First-principles data

Mn-doped Σ7 (321)[-111] symmetric tilt grain boundary in fcc Ir (solute at the Ir site with the most free volume, 1 atom per 0.83 nm²) was studied in r²SCAN (remark: this method missed its lab check), where its impurity segregation energy with respect to the substitutional position in bulk Ir (negative = attractive) equals -0.05 eV.